ωB97M-V//r²SCAN+rVV10 run on Si(100)-(2×1), with one H on each dimer atom, carrying the product of Si-H* + Ru(C6H6)(chd) → Si-Ru(C6H6)(chd·H)*, H2 adsorbed, 1.18 nm² cell (remark: not checked against measurements) finished: molecular adsorption energy (negative if bound) = -0.11 eV
r²SCAN+rVV10 run on non-crystalline HfO₂ with 6.7 surface OH groups per square nanometer, reaction O-[C6H15Si]* + Hf(NMe2)4 → O-Hf(NMe2)3* + [C6H15Si]NMe2 (Hf(NMe2)4 = tetrakis(dimethylamido)hafnium) at a full inhibitor layer of butyl(dimethylamino)dimethylsilane (bound by SiMe2(nBu)(NMe2) + H* → SiC6H15* + C2H7N; 2.5 per nm²), 1.19 nm² periodic slab model (remark: not checked against measurements; from a constrained structure, not a true saddle; one patch of a glass that a learned potential made) finished: transition-state energy (relative to the separated reactants) = 3.39 eV, activation barrier (from the adsorbed state) = 4.12 eV
transition-state theory on rev-vdW-DF2//r²SCAN+rVV10 run on bare copper(100), reaction Hf(NMe2)4 → C8H23HfN4* + H* (by C-H scission; Hf(NMe2)4 = tetrakis(dimethylamido)hafnium) at a full inhibitor layer of aniline (bound by aniline → C6H6N* + ½ H2; 3.9 per nm²), at a gas pressure of 10 Pa, in a 1.01 nm² simulation cell (remark: not checked against measurements; with estimated vibrations) finished: Arrhenius activation energy of the reaction from the adsorbed state (250 °C) = 1.88 eV, log10 of the rate constant of the reaction from the adsorbed state in s⁻¹ (250 °C) = -8.3, log10 of the reverse rate constant in s⁻¹ (250 °C) = 4.9, log10 of the reaction probability per collision (250 °C) = -21.9
ωB97M-V//r²SCAN+rVV10 run on SiOCH, modeled as methylated amorphous SiO₂ with 2.8 Si-CH₃ and 1.4 OH per nm², reaction O-H* + Mn(iPr-amd)2 → O-Mn(iPr-amd)* + HiPr-amd (Mn(iPr-amd)2 = bis(N,N'-diisopropylacetamidinato)manganese), 1.45 nm² periodic slab model (remark: not checked against measurements; one patch of a glass that a learned potential made; the slab may have a lower form) finished: reaction energy (from the separated reactants to the adsorbed products) = -2.16 eV, reaction energy (from the separated reactants to the separated products) = -0.36 eV, desorption energy of the gaseous product = 1.80 eV
transition-state theory on r²SCAN+rVV10 run on bare molybdenum(110), reaction Al(iBu)3 → C12H26Al* + H* (by C-H scission; Al(iBu)3 = triisobutylaluminium) at a full inhibitor layer of butanethiol (bound by BuSH → C4H9S* + ½ H2; 5.9 per nm²), at a gas pressure of 10 Pa, in a 1.54 nm² simulation cell (remark: not checked against measurements; from a constrained structure, not a true saddle; the final products' energy is unknown; the inhibitors move aside, over an unknown barrier; with estimated vibrations) finished: log10 of the net rate per site in s⁻¹, ignoring competing reactions (150 °C) = -35.7, log10 of the net rate per site in s⁻¹, ignoring competing reactions (250 °C) = -29.6, log10 of the net rate per site in s⁻¹, ignoring competing reactions (350 °C) = -25.4
transition-state theory on r²SCAN+rVV10 run on bare Ru(0001), reaction [C4H9S]* + Al(iBu)3 → iBu* + [C4H9S]Al(iBu)2 (Al(iBu)3 = triisobutylaluminium) at a full inhibitor layer of butanethiol (bound by BuSH → C4H9S* + ½ H2; 5.7 per nm²), 1.57 nm² cell, gas at 10 Pa (remark: not checked against measurements; a surface atom is drawn up, over an unknown barrier; an inhibitor lifts off the surface, over an unknown barrier; from a constrained structure, not a true saddle; the final products' energy is unknown; with estimated vibrations) finished: log10 of the net rate per site in s⁻¹, ignoring competing reactions (150 °C) = -57.0, log10 of the net rate per site in s⁻¹, ignoring competing reactions (250 °C) = -46.6, log10 of the net rate per site in s⁻¹, ignoring competing reactions (350 °C) = -39.5
transition-state theory on rev-vdW-DF2//r²SCAN+rVV10 run on bare cobalt(0001), reaction RuCpEt(CO)2 → Ru(C5H5)(CO)2* + Et* (RuCpEt(CO)2 = dicarbonyl(cyclopentadienyl)(ethyl)ruthenium), at a gas pressure of 10 Pa, in a 0.84 nm² simulation cell (remark: this method missed its lab check on sticking probabilities; a lower path may exist; a structure isn't fully relaxed; with estimated vibrations) finished: log10 of the rate constant of the reaction from the adsorbed state in s⁻¹ (250 °C) = 8.1
transition-state theory on rev-vdW-DF2//r²SCAN+rVV10 run on bare Rh(111), HfCl4 adsorbed on a full inhibitor layer of aniline (bound by aniline → C6H6N* + ½ H2; 3.0 per nm²), 0.99 nm² cell, gas at 10 Pa (remark: not checked against measurements; its electronic state is in doubt; r2SCAN+rVV10's magnetism here may be an artefact; with estimated vibrations) finished: log10 of the equilibrium fractional coverage by the intact molecule, ignoring reactions (250 °C) = -4.7
optB88-vdW//r²SCAN+rVV10 run on OH-covered wurtzite CoO(0001) (5.7 bridging OH/nm²) as a model for the native oxide on Co, reaction Ru(acac)2(CO)2 → RuC12H14O6* (in which the surface's O-H bond parts; Ru(acac)2(CO)2 = bis(acetylacetonato)dicarbonylruthenium), 1.40 nm² periodic slab model (remark: not checked against measurements; this method nearly closes the oxide's gap) finished: reaction energy (from the separated reactants to the adsorbed products) = -1.47 eV
optB88-vdW//r²SCAN+rVV10 run on bare tungsten(110), reaction Mo(PhEt)2 → C16H19Mo* + H* (by C-H scission; Mo(PhEt)2 = bis(ethylbenzene)molybdenum) at a full inhibitor layer of butanethiol (bound by BuSH → C4H9S* + ½ H2; 6.1 per nm²), less one molecule per cell,, 1.48 nm² periodic slab model (remark: not checked against measurements; an unconfirmed saddle; the reference layer relaxed to a lower form) finished: activation barrier (from the adsorbed state) = 1.82 eV
transition-state theory on r²SCAN+rVV10 run on clean distorted cubic-phase TaN(100), reaction MoO2Cl2 → MoO2Cl* + Cl* at a full inhibitor layer of bis(dimethylamino)dimethylsilane (bound by SiMe2(NMe2)2 → SiC4H12N* + C2H6N*; 1.3 per nm²), less one molecule per cell,, at a gas pressure of 10 Pa, in a 1.54 nm² simulation cell (remark: not checked against measurements; other bonds change too; the ideal slab's distortion is peculiar to this cell; with estimated vibrations) finished: log10 of the reverse rate constant in s⁻¹ (400 °C) = 4.2
HSE06-D3(BJ)//r²SCAN+rVV10 run on amorphous MoO3 with 4.1 OH per nm² (a model of molybdenum's native oxide), reaction O-[C4H12NSi]* + Ru(EtCp)2 → O-Ru(EtCp)* + [C4H12NSi]EtCp (Ru(EtCp)2 = bis(ethylcyclopentadienyl)ruthenium) at a full inhibitor layer of bis(dimethylamino)dimethylsilane (bound by SiMe2(NMe2)2 + H* → SiC4H12N* + C2H7N; 2.0 per nm²), 1.46 nm² cell (remark: not checked against measurements; a structure isn't fully relaxed; from a constrained structure, not a true saddle; one patch of a glass that a learned potential made) finished: transition-state energy (relative to the separated reactants) = 2.64 eV, activation barrier (from the adsorbed state) = 3.45 eV
r²SCAN+rVV10 run on bare Ta(110), MoCl5 adsorbed on a full inhibitor layer of aniline (bound by aniline → C6H6N* + ½ H2; 2.4 per nm²), 1.23 nm² cell (remark: not checked against measurements; the adsorbed precursor is ionized, so this holds only at about one per cell) finished: molecular adsorption energy (negative if bound) = -2.49 eV
HSE06-D3(BJ)//r²SCAN+rVV10 run on amorphous Si₃N₄ with 4.3 NH₂ and 4.3 NH per 100 Å² of surface, reaction N-H* + Ru(tmm)(CO)3 → N-Ru(CO)3(tmm·H)* (Ru(tmm)(CO)3 = tricarbonyl(trimethylenemethane)ruthenium) at a full inhibitor layer of phenol (bound by phenol → C6H5O* + H*; 1.7 per nm²), less one molecule per cell,, 1.16 nm² periodic slab model (remark: not checked against measurements; its edge-sharing tetrahedra may be unusually reactive; one patch of a glass that a learned potential made; the slab has a lower form) finished: reaction energy (from the separated reactants to the adsorbed products) = -0.41 eV
transition-state theory on HSE06-D3(BJ)//r²SCAN+rVV10 run on non-crystalline InGaZnO₄ with 6.9 surface OH groups per square nanometer, reaction O-H* + Hf(MeCp)2Me(OMe) → O-Hf(MeCp)2(OMe)* + CH4 (Hf(MeCp)2Me(OMe) = methoxo(methyl)bis(methylcyclopentadienyl)hafnium), at a gas pressure of 10 Pa, in a 1.16 nm² simulation cell (remark: r2SCAN+rVV10 missed its lab check on sticking probabilities; one patch of a glass that a learned potential made; the slab has a lower form) finished: log10 of the net rate per site in s⁻¹, ignoring competing reactions (150 °C) = 4.1, log10 of the net rate per site in s⁻¹, ignoring competing reactions (250 °C) = 3.4, log10 of the net rate per site in s⁻¹, ignoring competing reactions (350 °C) = 2.1, log10 of the net rate per site in s⁻¹, ignoring competing reactions (450 °C) = 1.0
transition-state theory on rev-vdW-DF2//r²SCAN+rVV10 run on bare Ir(111), tricarbonyl(trimethylenemethane)ruthenium adsorbed on a full inhibitor layer of aniline (bound by aniline → aniline*; 1.3 per nm²), less one molecule per cell,, 1.59 nm² cell, gas at 10 Pa (remark: not checked against measurements; with estimated vibrations) finished: log10 of the equilibrium fractional coverage by the intact molecule, ignoring reactions (250 °C) = 0.0
optB88-vdW//r²SCAN+rVV10 run on amorphous Al₂O₃ at 7.2 OH per nm² with surface O-MoOF₃* formed via O-H* + MoOF₄ → O-MoOF₃* + HF, reaction MoOF3* + H2 → MoHOF2* + HF, 1.11 nm² periodic slab model (remark: not checked against measurements; one patch of a glass that a learned potential made; the slab has a lower form) finished: reaction energy (from the separated reactants to the adsorbed products) = 1.09 eV, reaction energy (from the separated reactants to the separated products) = 1.36 eV, desorption energy of the gaseous product = 0.27 eV
optB88-vdW//r²SCAN+rVV10 run on bare TiN(100) surface, MoO2Cl2 adsorbed on a full inhibitor layer of methanethiol (bound by MeSH → CH3S* + ½ H2; 6.2 per nm²), 1.78 nm² periodic slab model (remark: not checked against measurements; it binds more strongly between the inhibitors; its electronic state is in doubt) finished: molecular adsorption energy (negative if bound) = -0.61 eV
rev-vdW-DF2//r²SCAN+rVV10 run on native-oxide model for ruthenium consisting of a disordered RuO₂ layer on Ru(0001) with 3.8 OH per square nanometre, reaction O-H* + MoO2Br2 → O-MoO2Br* + HBr, 1.57 nm² periodic slab model (remark: r2SCAN+rVV10 missed its lab check on barriers; its electronic state is in doubt; one patch of a glass that a learned potential made) finished: transition-state energy (relative to the separated reactants) = -0.85 eV
transition-state theory on optB88-vdW//r²SCAN+rVV10 (no better than guessing on published processes) run on dimerized Si(100) (2×1) with one Si-H bond on every dimer atom vs. a-SiO₂ with [OH] = 4.1 nm⁻², initial uptake of bis(2,4-dimethylpentadienyl)ruthenium with no inhibitor, P_prec = 10 Pa (remark: r2SCAN+rVV10 missed its lab check on sticking probabilities; first steps on ideal surfaces, not a film's selectivity; one patch of a glass that a learned potential made; the slab has a lower form; this approach missed its lab check on selectivity; uptake on H-terminated Si may be too low; uptake on SiO2 is rough) finished: log10 of the uptake rate on H-terminated Si over that on SiO2 (250 °C) = -3.9, log10 of the uptake rate on H-terminated Si over that on SiO2 (350 °C) = -3.5
rev-vdW-DF2//r²SCAN+rVV10 run on H-passivated Ge(100)-2×1 with each dimer atom bonded to one H, reaction Ge-H* + MoOCl4 → Ge-Cl* + MoHOCl3, 1.28 nm² periodic slab model (remark: not checked against measurements) finished: reaction energy (from the separated reactants to the adsorbed products) = -0.42 eV, reaction energy (from the separated reactants to the separated products) = -0.09 eV, desorption energy of the gaseous product = 0.33 eV